At the r2SCAN level, La2Ru3IrGe4 (No. 115) shows a DOS(EF) of 0.40 per eV per atom.

At the r2SCAN level, Sc2Ru5Si3 (No. 36) shows a DOS(EF) of 0.63 per eV per atom.

At the r2SCAN level, Ag3AuZn2 (No. 12) shows a DOS(EF) of 0.28 per eV per atom.

According to r2SCAN, BaMgCu2 (No. 166) has a DOS(EF) of 0.57 per eV per atom.

At the r2SCAN level, Ba8NiAu3 (No. 21) shows a DOS(EF) of 0.74 per eV per atom.

According to r2SCAN, L11 CoPt has a DOS(EF) of 0.87 per eV per atom.

According to r2SCAN, CaNi2Ga2B (No. 123) has a DOS(EF) of 0.34 per eV per atom.

At the r2SCAN level, BaPd6Ga4 (P-6m2) shows a DOS(EF) of 0.41 per eV per atom.

According to r2SCAN, Y3Ni4Ge4 (Immm) has a DOS(EF) of 0.62 per eV per atom.

According to r2SCAN, Rb3Na2ScF9 (No. 164) has a DOS(EF) of 0.28 per eV per atom.

According to r2SCAN, Hf3MnCo8 (No. 160) has a DOS(EF) of 0.87 per eV per atom.

At the r2SCAN level, WNi2Pt (No. 62) shows a DOS(EF) of 0.59 per eV per atom.

According to r2SCAN+rVV10, Y6IrBi2 (No. 189) has a DOS(EF) of 0.46 per eV per atom.

According to r2SCAN, ZrPt5Ga (No. 123) has a DOS(EF) of 0.27 per eV per atom.

At the r2SCAN level, Hf2Ir3Zn2 (No. 12) shows a DOS(EF) of 0.40 per eV per atom.

At the r2SCAN+U level, Co5Cr3O16 (Cm) shows a DOS(EF) of 0.14 per eV per atom.